Computed values

We ran DFT (PBEsol) on Zn<sub>2</sub>TiTa<sub>3</sub>Si<sub>2</sub> (space group #42) (remark: doubtful: the cell and its end members may not have kept one structure) and found that its formation energy referenced to the Pmmm phases of Ti<sub>2</sub>ZnSi and Ta<sub>2</sub>ZnSi is -16.79 meV atom⁻¹.